Calculated properties

tetragonal MgMnSe2 (#115), biaxially strained by +2% in the (001) plane by HSE12 -> computed VBM–CBM gap 2.82 eV
kyanite (Al2SiO5), uniaxial [100] strain of -1.6% by DFT-PBEsol -> average electron effective mass 0.41 m0
cubic FeCo3 (#221) by DFT (LDA) -> net magnetization 1.72 μ_B/atom
Ta3Co2Ga3 (P-62m) by DFT-r2SCAN -> formation enthalpy -0.18 eV atom⁻¹
orthorhombic BaIrBi2 (#63) by PET-OMat-S (machine-learned potential) -> formation enthalpy -0.38 eV atom⁻¹
InGaMgSe4 (R3m) by SevenNet-l3i5 (machine-learned potential) -> lowest Γ-point phonon frequency excluding acoustic modes (imaginary reported as negative) 27.34 cm^-1
C6H14N2Te10 (P-1), -2.4% uniaxial strain along [100] by HISS+SOC -> computed minimum direct band gap 1.533 eV
orthorhombic MnZnF4 (#18) by PBEsol+DMFT -> largest long-lived d-shell local moment in the paramagnetic state 4.921 μB, largest equal-time local magnetic moment of any d shell 4.929 μB
orthorhombic K2CdPb (#63) by DFT-HSE06 -> computed minimum direct band gap 0.451 eV
orthorhombic HfSn2GeO8 (#65) by MACE-MPA-0 (machine-learned potential) -> lowest Γ-point phonon frequency excluding acoustic modes (imaginary reported as negative) 111.0 cm^-1
tetragonal Rh3Ni3Ru2Al8 (#123), ordering with P4/mmm symmetry, 67% of pairs unlike by PET-OMat-S (machine-learned potential) -> mean atomic volume 13.0 Å³ per atom
Co2Ag3Al2 (C2/m) by MACE-MPA-0 (machine-learned potential) -> incompressibility 105 GPa
trigonal Sn4SSe6Te (#156), uniaxial [11-20] strain of +3% by HSE06+D3(BJ) -> near-Fermi-level density of states (DOS, window half-width ≈ 0.4 eV) 0.093 states/eV per atom
orthorhombic SrPdSn2 (#63) by DFT-PBEsol -> incompressibility 63 GPa
BaCr2O5 (Pmmn) by PBEsol+DMFT -> computed VBM–CBM gap 0.57 eV
tetragonal Rb3TcO4 (#121), uniaxial [100] strain of -1% by DFT-r2SCAN -> average electron effective mass 1.64 m0